Calculated properties

crystal; space group; theory; remark; formation enthalpy [eV/atom]
MnCr4Ir4; Imm2; mBEEF; "not the ground state; doubtful: it includes the strain energy of another functional's geometry"; 0.08
Pt5Al6; Immm; SCAN; -; -1.20